Computed values

formula & space group & theory & density of states at the Fermi level with spin-orbit coupling [per eV per atom] \\
\hline
Ba2MgAu4Ga3 & P-4m2 & r2SCAN & 0.66 \\
SrAuGe$_{2}$ & Cmcm & r2SCAN & 0.36 \\
Y2Pd12Sn7 & P-3 & r2SCAN & 0.32 \\
Nb$_{5}$Ru$_{6}$Sb & Immm & r2SCAN & 0.68 \\